First-principles data

When a neutral vacancy on the O sublattice (V(O)) in Nb2OC in Imm2 (36-site supercell, all Δμ = 0 relative to the elemental phases) is calculated with MACE-MPA-0 (machine-learned potential), the formation energy is 4.7 eV.